Computed values

Hf4SiP (space group P4/mcc, No. 124), substitutional tantalum impurity at the hafnium site (TaHf), 1 in every 16 substituted
functional: HSE06
substitution energy: 0.52 eV

Y8P3Se4S (space group R-3m, No. 166), substitutional scandium impurity at the yttrium site (ScY) (next to 2 P, 1 S and 3 Se), 1 in every 16 substituted
functional: PET-OMAD-S (machine-learned potential)
substitution energy: 0.43 eV

Al6P5As (space group C222, No. 21), substitutional cadmium impurity at the aluminum site (CdAl) (next to 1 As and 3 P), 1 in every 24 substituted
functional: PBEsol
substitution energy: 1.93 eV

Ca2Bi2O7 (space group Imma), Zr substituting for Bi (site 1 of 2), 1 in 8
functional: r²SCAN
substitution energy: -6.11 eV